DFT (r2SCAN) run on RuAl in Pm-3m, no. 221, F diffusing interstitially, highest saddle point along the three-dimensional migration path, F adjacent to 3 Al and 2 Ru finished: net Bader charge of fluorine = -0.97 e, volume of the F atom's Bader basin = 8.7 Å3
LAK on r2SCAN geometries run on amorphous In-Ga-Zn-O (In:Ga:Zn = 4:1:1), O atom (bonded to 1 In and 2 Ga; 2.47 Å from the defect) at an O vacancy holding one H (charge -1; as H on metal; the missing O was bonded to 1 In and 2 Ga; nearest metals Zn at 1.7 Å, In at 1.8 Å, In at 2.3 Å, In at 2.4 Å and Ga at 3.5 Å) (remark: such values missed their lab check; a learned potential made the glass; metals trap two of the electrons, and in HSE06 such forms are almost never as stable as charge +1) finished: ¹⁷O quadrupolar coupling constant C_Q = 4.33 MHz
r2SCAN-D4//ωB97X-D3(BJ) run on the gas-phase ion-pair formation e⁻ + Rh(hfac)(cod) → Rh(hfac)⁻ + cod⁺ + e⁻, cod: 1,5-cyclooctadiene, hfac: hexafluoroacetylacetonato (remark: not checked against measurements; the double hybrid and the other functionals disagree) finished: thermochemical threshold at 0 K = 10.48 eV
r2SCAN ΔSCF on r2SCAN+rVV10 geometries run on bare Si(100), with buckled dimers (p(2×2)), C atom (in CH3; bonded to 3 H, and to Si of the surface) of reacted AlHMe2 (split into CH4Al (on Si) and CH3 (on Si)), coverage 0.85 per nm² (remark: its lab check passed, but had no case like this; other products may be lower) finished: C 1s XPS peak position on a binding-energy scale zeroed at the adsorbate-free surface's vacuum level and calibrated with one measured line = 288.88 eV
rev-vdW-DF2//r2SCAN+rVV10 run on clean TiN(100) surface, reaction Ru(chd)(CO)3 → C9H7O3Ru* + H* (by C-H scission, on the surface's metal atoms; Ru(chd)(CO)3 = tricarbonyl(1,3-cyclohexadiene)ruthenium) at a full inhibitor layer of butanethiol (bound by BuSH → C4H9S* + ½ H2; 5.6 per nm²), lateral cell area: 1.78 nm² (remark: not checked against measurements; from a constrained structure, not a true saddle; the inhibitors move aside, over an unknown barrier; the reference layer relaxed to a lower form) finished: apparent activation energy relative to the separated reactants = 5.32 eV, inhibitor-induced shift in transition-state energy (inhibited minus uninhibited surface, each at its best site) = 5.18 eV
DFT (r2SCAN) run on fluorine interstitial (F_i) in low-density amorphous InGaZnO₄, density 5.24 g/cc, fluoride-type F with nearest neighbors Zn and In at 2.04 and 2.20 Å, defect in the -1 state (remark: a learned potential made the glass) finished: ω_max of the defect (harmonic, host fixed) = 337 cm^-1, Bader charge of that F = -0.80 e
HSE06 on r2SCAN geometries run on amorphous In-Ga-Zn-O (In:Ga:Zn = 2:2:1), O atom (bonded to 3 In and 1 Ga; 3.96 Å from the defect) at interstitial H (charge +1; as a hydroxyl; nearest metals In at 2.3 Å, In at 2.6 Å, In at 2.7 Å, In at 2.7 Å and Ga at 3.0 Å) (remark: such values missed their lab check; a learned potential made the glass; includes a lasting rearrangement of the glass) finished: ¹⁷O quadrupolar coupling constant C_Q = 2.54 MHz
r2SCAN+rVV10 run on pseudomorphic Rh overlayer on Pt(100), film thickness of 3 monolayers (remark: the program warned about an electronic state) finished: vacuum level relative to the Fermi level = 5.12 eV, shortest distance between the first layer and substrate Pt atoms = 2.74 angstrom, q_Bader per atom (first layer) = 0.10 e, size of the outermost atomic layer's Hirshfeld spin moment, per atom = 0.14 μ_B, d-band center of the top layer relative to the Fermi level = -1.64 eV
LAK on r2SCAN geometries run on amorphous Ga₂O₃, Ga atom (bonded to 4 O; 2.64 Å from the defect) at interstitial H (charge -1; as a hydroxyl; nearest metals Ga at 2.5 Å, Ga at 2.6 Å, Ga at 2.6 Å, Ga at 2.7 Å and Ga at 3.0 Å) (remark: such values missed their lab check; a learned potential made the glass; metals trap two of the electrons, and in HSE06 such forms are almost never as stable as charge +1) finished: C_Q (e²qQ/h) of ⁷¹Ga = -14.8 MHz
optB88-vdW//r2SCAN+rVV10 run on bare Ru(0001), reaction [C2H3O2]* + MoO2Cl2 → Cl* + [C2H3O2]MoO2Cl* at a full inhibitor layer of acetic acid (bound by AcOH → C2H3O2* + ½ H2; 7.6 per nm²), 1.57 nm² cell (remark: not checked against measurements; a lower path may exist; an unconfirmed saddle) finished: apparent activation energy relative to the separated reactants = 0.93 eV
transition-state theory on r2SCAN+rVV10 run on single molybdenum adatom on tungsten (110) subjected to 3% in-plane biaxial compression (remark: not checked against measurements) finished: adatom hop rate per path along the easy diffusion direction at 25 °C = 0.090 s⁻¹, adatom hop rate per path along the easy diffusion direction at 100 °C = 44 s⁻¹, adatom hop rate per path along the easy diffusion direction at 250 °C = 50000 s⁻¹, adatom hop rate per path along the easy diffusion direction at 400 °C = 2.5e+06 s⁻¹
r2SCAN-D4//ωB97X-D3(BJ) run on gas-phase dissociative ionization e⁻ + GeCl2(NMe3) → GeCl2⁺ + NMe3 + 2 e⁻ (remark: not checked against measurements) finished: thermochemical threshold at 0 K = 11.16 eV
transition-state theory on PBE0-D3(BJ) on r2SCAN+rVV10 geometries run on a-Si₃N₄, one H2 molecule (remark: not checked against measurements; a learned potential made the glass; for the intact gas, which may also react with the glass; uncertain by an order of magnitude or more; a real film may be far more permeable; in some cells the gas reacts beyond the saddle) finished: median log10 gas permeability over 5 cells (mol·m⁻¹·s⁻¹·Pa⁻¹, dilute limit, 25 °C) = -59.4, median log10 gas permeability over 5 cells (mol·m⁻¹·s⁻¹·Pa⁻¹, dilute limit, 200 °C) = -42.4, median log10 gas permeability over 5 cells (mol·m⁻¹·s⁻¹·Pa⁻¹, dilute limit, 400 °C) = -33.8, median log10 gas permeability over 5 cells (mol·m⁻¹·s⁻¹·Pa⁻¹, dilute limit, 900 °C) = -25.2
DFT (r2SCAN) run on H_i in a supercell of m-HfO₂(010) between TiN(001) electrode slabs with an added 3.7 O per nm², located in the electrode at a distance of 2.7 Å from interface #1, areal concentration 9.4×10¹³ cm⁻² (remark: one site in one model; not checked against measurements) finished: defect formation energy at the electrode Fermi level, referenced to H₂ molecules = 2.29 eV
r2SCAN+rVV10 run on In-doped tetragonal (P42/nmc) ZrO₂ with In on 12.5% of cation sites and compensating vacancies on 3.12% of O sites, fully relaxed Zr₂₈In₄O₆₂ supercell, one special quasi-random structure finished: mean In charge state from Bader partitioning, positive for electron loss = 2.00 e, mean Zr charge state from Bader partitioning, positive for electron loss = 2.69 e, mean O charge state from Bader partitioning, positive for electron loss = -1.34 e
HSE06 on r2SCAN geometries run on non-crystalline In-Ga oxide of metal composition In:Ga = 1:2, Ga atom (bonded to 4 O at 1.83 to 1.96 Å) (the higher in coupling of 2 such), melt-quench model no. 2, without defects (remark: such values missed their lab check; a learned potential made the glass) finished: C_Q (e²qQ/h) of ⁷¹Ga = 30.6 MHz